crystal; case; functional; remark; result
HfCl₄ adsorbed on the clean Mo(110) surface; intact molecule, surface coverage 0.89 nm^-2; vdW-DF2; the same calculation in r2SCAN+rVV10 missed its lab check; adsorption energy (negative if bound) -1.64 eV
Cl₂ on the 2×1 reconstructed Ge(100) surface terminated by one Cl per dimer atom; intact molecule, surface coverage 0.78 nm^-2; r2SCAN+rVV10; "not checked against measurements; at best metastable, as a reacted form is lower in r2SCAN+rVV10"; adsorption energy (negative if bound) -0.19 eV
H2 adsorbed on Ru(0001) precovered with 2.0 tmm per nm²; 1.02 nm² cell, tmm: trimethylenemethane; optB88-vdW//rev-vdW-DF2; the same calculation in rev-vdW-DF2 missed its lab check on clean surfaces; adsorption energy (negative if bound) -0.35 eV
(benzene)(1,3-cyclohexadiene)ruthenium adsorbed on amorphous SiO2 with 4.1 OH per nm²; intact molecule, surface coverage 0.69 nm^-2; ωB97M-V//r2SCAN+rVV10; "the same calculation in r2SCAN+rVV10 missed its lab check; one small patch, and a learned potential made the glass; the surface is metastable, as it has a lower form"; adsorption energy (negative if bound) -1.16 eV
SiMeCl3 adsorbed on hydroxylated anatase TiO2(001), with 4.7 terminal OH per nm²; intact molecule, surface coverage 0.78 nm^-2; r2SCAN+rVV10; "not checked against measurements; the real surface's reconstruction is left out"; adsorption energy (negative if bound) -0.82 eV
HCOOH on 1 ML H-capped Si(110) (one H atop each top Si); intact molecule, surface coverage 0.80 nm^-2; rev-vdW-DF2//r2SCAN+rVV10; "not checked against measurements; at best metastable, as a reacted form is lower in r2SCAN+rVV10"; adsorption energy (negative if bound) -0.19 eV
Ru(EtCp)2 adsorbed on bare monoclinic HfO2(-111); intact molecule, surface coverage 0.76 nm^-2; ωB97M-V//r2SCAN+rVV10; not checked against measurements; adsorption energy (negative if bound) -1.35 eV
Ti(CH3CH(CH3)O)4 adsorbed on Si-terminated C54-TiSi2(111) precovered with 17.6 Ti per nm²; slab cell with a surface area of 1.82 nm²; rev-vdW-DF2; "this method missed its lab check on clean surfaces; an adsorbed state may be short-lived"; "adsorption energy (negative if bound) -5.37 eV; change in adsorption energy from the clean surface (positive if weaker) -3.54 eV"
tBuNH2 adsorbed on bare α-Al2O3(0001); intact molecule, surface coverage 0.73 nm^-2; HSE06-D3//r2SCAN+rVV10; -; adsorption energy (negative if bound) -2.33 eV
SiHMe3 adsorbed on bare amorphous InGaZnO4; coverage 0.86 per nm², intact; rev-vdW-DF2//r2SCAN+rVV10; "not checked against measurements; one small patch, and a learned potential made the glass; at best metastable, as a reacted form is lower in r2SCAN+rVV10"; adsorption energy (negative if bound) -0.95 eV
SiCl₄ on monoclinic ZrO₂(001) after fluorination to 7.5 bridging F per square nanometre; intact molecule, surface coverage 0.93 nm^-2; RPBE-D3//r2SCAN+rVV10; "not checked against measurements; at best metastable, as a reacted form is lower in r2SCAN+rVV10"; adsorption energy (negative if bound) -0.40 eV
CO adsorbed on Si-terminated CoSi₂(111) with 16.1 × 10¹⁴ atoms/cm² of predeposited Si; slab cell with a surface area of 1.12 nm²; rev-vdW-DF2; this method missed its lab check on clean surfaces; "adsorption energy (negative if bound) -0.20 eV; change in adsorption energy from the clean surface (positive if weaker) 1.33 eV"
β-phase Si₃N₄(0001) with 6.0 NH₂ and 6.0 NH per square nanometre and SiF₄ adsorbed on it; intact molecule, surface coverage 0.67 nm^-2; rev-vdW-DF2//r2SCAN+rVV10; not checked against measurements; adsorption energy (negative if bound) -0.62 eV
H₂ adsorbed on I-precovered Ir(111) with 5.8 I atoms per nm²; slab cell with a surface area of 1.03 nm²; optB88-vdW//rev-vdW-DF2; "the same calculation in rev-vdW-DF2 missed its lab check on clean surfaces; an adsorbed state may be short-lived; only a state on top of the layer, and a chemisorbed one may have been missed"; adsorption energy (negative if bound) -0.13 eV
CH3CCH adsorbed on Si-terminated tetragonal MoSi2(112); -; RPBE//rev-vdW-DF2; the same calculation in rev-vdW-DF2 missed its lab check; "adsorption energy (negative if bound) -1.28 eV; formation energy (against CH4(g) and H2(g)) 3.69 eV"
TiN(111) with a full layer of O in place of the next N layer, with adsorbed H₂O₂; intact molecule, surface coverage 1.08 nm^-2; RPBE; "not checked against measurements; an idealized termination; at best metastable, as a reacted form is lower in r2SCAN+rVV10"; adsorption energy (negative if bound) -0.04 eV